Simulation summary

wurtzite ZnO, defect pair of nitrogen replacing oxygen and sodium replacing zinc (NO–NaZn), charge +2, spin 1, about C1 symmetry, nucleus: Zn with 3 O at 1.92 to 1.94 Å and 1 N at 2.10 Å, 2.1 Å from the atom with the most spin | PBEsol on HSE06 geometries (remark: the isotropic part lacks core polarization) | a_iso(⁶⁷Zn): 8.63 MHz | ⁶⁷Zn anisotropic hyperfine constant b (A∥ = a + 2b): 4.08 MHz
sapphire (Al2O3), defect pair of magnesium replacing aluminum and zinc replacing aluminum (MgAl–ZnAl), charge +1, spin 3/2, about C1 symmetry, nucleus: Zn with 5 O at 1.90 to 2.07 Å, part of the defect, 5.62 Å from the atom with the most spin | DD-PBE0 on HSE06 geometries (remark: the isotropic part lacks core polarization) | a_iso(⁶⁷Zn): -39.1 MHz | ⁶⁷Zn anisotropic hyperfine constant b (A∥ = a + 2b): -4.79 MHz